DFT results

PbCd2Ni6Te3O18 in P63/m was studied in r2SCAN+U, where its electron mass m* in the basal (ab) plane equals 0.87 m0 and its effective mass of electrons along the crystallographic c axis equals 0.44 m0.